* vacancy-compensated Zn-doped Pca2₁ ZrO₂, Zn on 3.12% of cation sites and vacancies on 1.56% of O sites, +2% biaxial strain relative to the polar phase's (001) plane, lowest-energy orientation for this phase, one Zr₃₁ZnO₆₃ SQS cell: r2SCAN (remark: not checked against measurements) energy relative to the polar o-phase (Pca2_1) film -13.2 meV per formula unit
* tetragonal (P42/nmc) ZrO2 with Ce on 12.5% of the cation sites, clamped to the polar phase's (111) plane at +2% biaxial strain, in its own lowest orientation, one quasi-random Zr28Ce4O64 cell: r2SCAN (remark: the same calculation in r2SCAN+rVV10 missed its lab check; the tetragonal cell is distorted, and is tetragonal only on average) energy relative to the polar o-phase (Pca2_1) film 1.8 meV per formula unit
* Sr-doped monoclinic HfO₂ (P21/c) with Sr on 6.25% of cation sites and charge-compensating vacancies on 3.12% of O sites, 0% biaxial strain relative to the polar phase's (111) plane, lowest-energy orientation for this phase, one Hf₃₀Sr₂O₆₂ SQS cell: r2SCAN+rVV10 (remark: not checked against measurements; the monoclinic phase is strongly distorted) energy relative to the polar o-phase (Pca2_1) film 40.8 meV per formula unit
* m-phase HfO₂ (P21/c) containing yttrium at 6.25% and niobium at 6.25% of all cations, 0% biaxial strain relative to the polar phase's (001) plane, lowest-energy orientation for this phase, one Hf₂₈Y₂Nb₂O₆₄ SQS cell: r2SCAN (remark: not checked against measurements) energy relative to the polar o-phase (Pca2_1) film -44.9 meV per formula unit
* vacancy-compensated La-doped Pca2₁ ZrO₂, La on 6.25% of cation sites and vacancies on 1.56% of O sites, +3% biaxial strain relative to the polar phase's (001) plane, lowest-energy orientation for this phase, one Zr₃₀La₂O₆₃ SQS cell: LDA (remark: not checked against measurements) energy relative to the polar o-phase (Pca2_1) film -22.8 meV per formula unit
* vacancy-compensated Sc-doped Pca2₁ Hf₀.₅Zr₀.₅O₂, Sc on 12.5% of cation sites and vacancies on 3.12% of O sites, -2% biaxial strain relative to the polar phase's (111) plane, lowest-energy orientation for this phase, one Hf₁₄Zr₁₄Sc₄O₆₂ SQS cell: PBEsol (remark: not checked against measurements; the polar phase is strongly distorted; the best-oriented polar phase is strongly distorted) energy relative to the polar o-phase (Pca2_1) film -0.3 meV per formula unit
* Lu-doped monoclinic ZrO₂ (P21/c) with Lu on 6.25% of cation sites and charge-compensating vacancies on 1.56% of O sites, +2% biaxial strain relative to the polar phase's (001) plane, lowest-energy orientation for this phase, one Zr₃₀Lu₂O₆₃ SQS cell: r2SCAN+rVV10 (remark: not checked against measurements) energy relative to the polar o-phase (Pca2_1) film -59.9 meV per formula unit
* non-polar orthorhombic (Pbcn) HfO2 with Al on 12.5% of the cation sites and compensating vacancies on 3.12% of the O sites, clamped to the polar phase's (001) plane at 0% biaxial strain, in its own lowest orientation, one quasi-random Hf28Al4O62 cell: r2SCAN (remark: not checked against measurements; a more distorted form of the stress-free polar phase is lower) energy relative to the polar o-phase (Pca2_1) film 7.2 meV per formula unit
* antipolar orthorhombic (Pbca) Hf0.5Zr0.5O2 with Sr on 6.25% of the cation sites and compensating vacancies on 3.12% of the O sites, clamped to the polar phase's (001) plane at 0% biaxial strain, in its own lowest orientation, one quasi-random Hf15Zr15Sr2O62 cell: r2SCAN (remark: not checked against measurements) energy relative to the polar o-phase (Pca2_1) film -18.4 meV per formula unit
* Ce-doped m-Hf₀.₅Zr₀.₅O₂ (P21/c), 12.5 cat% Ce, +2% biaxial strain relative to the polar phase's (001) plane, lowest-energy orientation for this phase, one Hf₁₄Zr₁₄Ce₄O₆₄ SQS cell: r2SCAN+rVV10 (remark: not checked against measurements) energy relative to the polar o-phase (Pca2_1) film -43.9 meV per formula unit
* vacancy-compensated Er-doped HfO₂ in the antipolar Pbca structure, 6.25% Er on cation sites, 1.56% V_O on O sites, +2% biaxial strain relative to the polar phase's (001) plane, lowest-energy orientation for this phase, one Hf₃₀Er₂O₆₃ SQS cell: HSE06 on r2SCAN+rVV10 geometries (remark: not checked against measurements) energy relative to the polar o-phase (Pca2_1) film -13.2 meV per formula unit
* antipolar orthorhombic (Pbca) ZrO2, clamped to the polar phase's (101) plane at +2% biaxial strain, in its own lowest orientation: PBEsol (remark: not checked against measurements) energy relative to the polar o-phase (Pca2_1) film -2.7 meV per formula unit
* polar orthorhombic (Pca21) HfO2 with Ti on 6.25% of the cation sites, clamped to the polar phase's (111) plane at -2% biaxial strain, in its own lowest orientation, one quasi-random Hf30Ti2O64 cell: HSE06 on r2SCAN+rVV10 geometries (remark: not checked against measurements) energy relative to the polar o-phase (Pca2_1) film -0.7 meV per formula unit
* vacancy-compensated Ba-doped HfO₂ in the antipolar Pbca structure, 6.25% Ba on cation sites, 3.12% V_O on O sites, 0% biaxial strain relative to the polar phase's (111) plane, lowest-energy orientation for this phase, one Hf₃₀Ba₂O₆₂ SQS cell: LDA (remark: not checked against measurements) energy relative to the polar o-phase (Pca2_1) film -25.1 meV per formula unit
* monoclinic (P21/c) ZrO2 with Ga on 6.25% of the cation sites and compensating vacancies on 1.56% of the O sites, clamped to the polar phase's (001) plane at +1% biaxial strain, in its own lowest orientation, one quasi-random Zr30Ga2O63 cell: LDA (remark: not checked against measurements) energy relative to the polar o-phase (Pca2_1) film -30.0 meV per formula unit
* HfO₂ in the tetragonal P42/nmc structure with Y replacing 6.25% of the cations, charge-balanced by vacancies on 1.56% of the O sites, 0% biaxial strain relative to the polar phase's (111) plane, lowest-energy orientation for this phase, one Hf₃₀Y₂O₆₃ SQS cell: r2SCAN+rVV10 (remark: this method missed its lab check) energy relative to the polar o-phase (Pca2_1) film 40.3 meV per formula unit
* polar o-phase (Pca21) HfO₂ containing uncompensated O vacancies at a site concentration of 3.12%, epitaxially constrained to the polar phase's -2% biaxially strained (001) plane, in its own most stable orientation, Hf₃₂O₆₂ cell: r2SCAN+rVV10 (remark: not checked against measurements) energy relative to the polar o-phase (Pca2_1) film -20.1 meV per formula unit
* polar orthorhombic (Pca21) HfO2 with Be on 3.12% of the cation sites and compensating vacancies on 1.56% of the O sites, clamped to the polar phase's (111) plane at +2% biaxial strain, in its own lowest orientation, one quasi-random Hf31BeO63 cell: r2SCAN+rVV10 (remark: not checked against measurements) energy relative to the polar o-phase (Pca2_1) film 0.0 meV per formula unit
* polar orthorhombic (Pca21) Hf0.5Zr0.5O2 with Mg on 3.12% of the cation sites and compensating vacancies on 1.56% of the O sites, clamped to the polar phase's (001) plane at +3% biaxial strain, in its own lowest orientation, one quasi-random Zr16Hf15MgO63 cell: LDA (remark: not checked against measurements) energy relative to the polar o-phase (Pca2_1) film -22.8 meV per formula unit
* Al-doped monoclinic Hf₀.₅Zr₀.₅O₂ (P21/c) with Al on 6.25% of cation sites and charge-compensating vacancies on 1.56% of O sites, +1% biaxial strain relative to the polar phase's (001) plane, lowest-energy orientation for this phase, one Hf₁₅Zr₁₅Al₂O₆₃ SQS cell: r2SCAN+rVV10 (remark: not checked against measurements) energy relative to the polar o-phase (Pca2_1) film -32.9 meV per formula unit
* Hf₀.₅Zr₀.₅O₂ in the tetragonal P42/nmc structure with Y replacing 12.5% of the cations, charge-balanced by vacancies on 3.12% of the O sites, 0% biaxial strain relative to the polar phase's (001) plane, lowest-energy orientation for this phase, one Hf₁₄Zr₁₄Y₄O₆₂ SQS cell: LDA (remark: the same calculation in r2SCAN+rVV10 missed its lab check; the tetragonal cell is distorted, and is tetragonal only on average) energy relative to the polar o-phase (Pca2_1) film -5.5 meV per formula unit
* vacancy-compensated Ba-doped Hf₀.₅Zr₀.₅O₂ in the antipolar Pbca structure, 3.12% Ba on cation sites, 1.56% V_O on O sites, 0% biaxial strain relative to the polar phase's (111) plane, lowest-energy orientation for this phase, one Zr₁₆Hf₁₅BaO₆₃ SQS cell: r2SCAN (remark: not checked against measurements) energy relative to the polar o-phase (Pca2_1) film -13.6 meV per formula unit
* polar orthorhombic (Pca21) ZrO2 with Ca on 6.25% of the cation sites and compensating vacancies on 3.12% of the O sites, clamped to the polar phase's (001) plane at 0% biaxial strain, in its own lowest orientation, one quasi-random Zr30Ca2O62 cell: HSE06 on r2SCAN+rVV10 geometries (remark: not checked against measurements; the polar phase is strongly distorted; the best-oriented polar phase is strongly distorted) energy relative to the polar o-phase (Pca2_1) film 0.0 meV per formula unit
* Ce-doped m-HfO₂ (P21/c), 12.5 cat% Ce, 0% biaxial strain relative to the polar phase's (111) plane, lowest-energy orientation for this phase, one Hf₂₈Ce₄O₆₄ SQS cell: r2SCAN (remark: not checked against measurements; the monoclinic phase is strongly distorted) energy relative to the polar o-phase (Pca2_1) film 25.7 meV per formula unit